[r2SCAN] trigonal Li2SnN2 (space group #164): shear elastic modulus = 98 GPa, Young's modulus = 234 GPa
[r2SCAN] LiNbCo2H6 (space group Fm-3m): shear elastic modulus = 44 GPa, Young's modulus = 121 GPa
[r2SCAN+rVV10] monoclinic NaHg2O2Br (space group #15): shear elastic modulus = 11 GPa, Young's modulus = 31 GPa
[PBE] monoclinic Lu2Mo3Si4 (space group #14): shear elastic modulus = 102.1 GPa, Young's modulus = 253 GPa
[r2SCAN+rVV10] Th3N4 (space group R-3m): shear elastic modulus = 55 GPa, Young's modulus = 148 GPa
[r2SCAN] tetragonal Nb3Be2 (space group #127): shear elastic modulus = 77.3 GPa, Young's modulus = 201 GPa
[r2SCAN+U] Be3Mn3S2O12 (space group Ia-3d): shear elastic modulus = 118 GPa, Young's modulus = 293 GPa
[r2SCAN] monoclinic CsTlCd2Cl6 (space group #11), no spin: shear elastic modulus = 5 GPa, Young's modulus = 13 GPa
[r2SCAN] tetragonal AgBi2 (space group #140): shear elastic modulus = 10 GPa, Young's modulus = 30 GPa
[r2SCAN] TiMoSn4 (space group I4/mcm): shear elastic modulus = 63.9 GPa, Young's modulus = 159 GPa
[r2SCAN] LiClO4 (space group F-43m): shear elastic modulus = 5 GPa, Young's modulus = 13 GPa
[r2SCAN] GdAu2 (space group Imma): shear elastic modulus = 17 GPa, Young's modulus = 47 GPa
[r2SCAN] cubic RbAuF3 (space group #221): shear elastic modulus = 13 GPa, Young's modulus = 38 GPa
[r2SCAN] cubic LaAlO3 (space group #221): shear elastic modulus = 144 GPa, Young's modulus = 352 GPa
[r2SCAN] L12 VRh3: shear elastic modulus = 170.5 GPa, Young's modulus = 425 GPa
[r2SCAN] tetragonal ZrCu2Si2 (space group #139): shear elastic modulus = 77 GPa, Young's modulus = 199 GPa
[r2SCAN] hexagonal Zr2Al3C4 (space group #187): shear elastic modulus = 91 GPa, Young's modulus = 237 GPa [experimental value: Zr2Al3C4 (P63mc): shear modulus 152 GPa (ceramic), Young's modulus 362 GPa (ceramic)]
[r2SCAN] gamma-MnO(OH) (space group P21/c): shear elastic modulus = 70 GPa, Young's modulus = 173 GPa
[r2SCAN] trigonal V3CrAl2C2 (space group #156), no spin: shear elastic modulus = 140 GPa, Young's modulus = 338 GPa
[r2SCAN] MgSn2F6 (space group P21/c): shear elastic modulus = 7 GPa, Young's modulus = 17.6 GPa
[r2SCAN] tetragonal Cs2ScF5 (space group #123): shear elastic modulus = 13 GPa, Young's modulus = 32 GPa
[r2SCAN] rhombohedral Li3BaF5 (space group #160): shear elastic modulus = 26 GPa, Young's modulus = 69 GPa
[r2SCAN] hexagonal MgAuIn (space group #189): shear elastic modulus = 25.9 GPa, Young's modulus = 70 GPa
[r2SCAN+rVV10] UBr2Cl (space group P21/m): shear elastic modulus = 19 GPa, Young's modulus = 49 GPa
[r2SCAN] Li2B2S5 (space group Cmcm): shear elastic modulus = 9 GPa, Young's modulus = 24 GPa
[r2SCAN+rVV10] rhombohedral K2Mg(CO3)2 (space group #166): shear elastic modulus = 26.6 GPa, Young's modulus = 70.8 GPa
[r2SCAN+U] rhombohedral MnSi(BO3)2 (space group #148): shear elastic modulus = 95 GPa, Young's modulus = 242 GPa
[r2SCAN] Co3Si (space group Fm-3m): shear elastic modulus = 102 GPa, Young's modulus = 266 GPa
[r2SCAN+rVV10] rhombohedral Tl2Ba2Se3 (space group #166): shear elastic modulus = 13 GPa, Young's modulus = 33 GPa
[r2SCAN] hexagonal Ti3Re3GeSi2 (space group #189): shear elastic modulus = 128 GPa, Young's modulus = 325 GPa
[r2SCAN] Zr4NiPt (space group I422): shear elastic modulus = 19 GPa, Young's modulus = 54 GPa
[PBE] cubic SmRu3 (space group #221): shear elastic modulus = 52.5 GPa, Young's modulus = 143 GPa